A neutral S vacancy (V_S) (site 3 of 4) in Pt4S4Se3Te (Pm) (24-atom simulation cell, with respect to the elemental phases) was studied in rVV10, where its formation energy E_f equals 1.87 eV. Co2Ni8Pt (C2/m) was studied in DFT (r2SCAN), where its volume equals 11.0 Å3/atom. Bi substituting for Sn in orthorhombic SrSnO3 (Pnma) (1 in 8) was studied in DD-r2SCANH, where its calculated energy separation between the highest filled and lowest empty states equals 1.428 eV, its net spin magnetic moment per cell equals 1 μ_B and its maximum atom-resolved spin moment equals 0.181 μ_B. A neutral Nb vacancy (V_Nb) in Nb3Ru (Pm-3n) (32-atom supercell, Ru-rich conditions) was studied in DFT (r2SCAN), where its formation energy E_f equals 3.09 eV. Within DFT (r2SCAN), neutral Pt on the Al site (Pt_Al) in Al2PtSiSr (I4mm) (25-atom simulation cell, with respect to the elemental phases) is found to have a formation energy E_f of -0.17 eV. Ti-site Hf (Hf_Ti) in Nb2Ti (I4/mmm) (substitution level 1/9) was studied in PET-OMAD-S (machine-learned potential), where its energy of substitution equals 0.10 eV. Within DFT (LDA), neutral Se on the Ge site (Se_Ge) (site 7 of 7) in Ge7SeSnTe7 (P1) (32-atom supercell) is found to have a calculated energy separation between the highest filled and lowest empty states of 0.000 eV. The (11-20) face of N2Y3 (R-3m) (thickness t = 5.2 Å) was studied in DFT (r2SCAN), where its mean nearest-neighbour distance equals 2.204 Å, its slab thickness between the outermost nuclei equals 3.705 Å and its separation of the closest pair of atoms equals 2.101 Å. Within hybrid DFT (HSE06), HfK2NbO6 (Fm-3m) is found to have an electronic density of states near the Fermi level (within about 0.4 eV) of 0.393 states/eV per atom. A neutral Li interstitial (Li_i) in C2Ge2Si3Sn (Fmm2) (32-atom simulation cell, with respect to the elemental phases) was studied in PET-MAD-S 1.6 (machine-learned potential) (remark: doubtful: it relaxed to a cell whose proportions differ from the given one's by over 8%), where its formation energy E_f equals 0.57 eV. As2CaHgSr (Cmc2_1) was studied in DFT-PBEsol, where its incompressibility equals 47 GPa. Within DFT (r2SCAN), La2Ni2PSb (P-6m2) is found to have an electronic density of states near the Fermi level (within about 0.4 eV) of 0.517 states/eV per atom. A neutral Cd self-interstitial (Cd_i) in Cd2OS (P3m1) (36-atom simulation cell, with respect to the elemental phases) was studied in DFT-PBEsol (remark: doubtful), where its formation energy E_f equals 1.00 eV. Within PET-MAD-S 1.6 (machine-learned potential), the (001) face of NTi3Zn2 (P4_132) (thickness t = 6.8 Å) is found to have a surface energy γ of 2.39 J/m2. The (010) face of B4ReU (Cmmm) (thickness t = 4.6 Å) was studied in PET-OMat-S (machine-learned potential), where its surface energy γ equals 2.52 J/m2. Ag3Al4CuPt2Rh2Ti4 (I-42m) was studied in DFT-PBEsol, where its formation energy from the elements equals -0.58 eV/atom.